compound  symmetry  functional  remark  ΔE_mix vs. Cm In4BP5 and Cm Al4BP5 [meV atom⁻¹]
Al3InBP5  Cm  r2SCAN  doubtful: the cell and its end members may not have kept one structure  5.731
Al2In2BP5  Cm  PBE+D3  doubtful: it includes the strain energy of another functional's geometry  5.355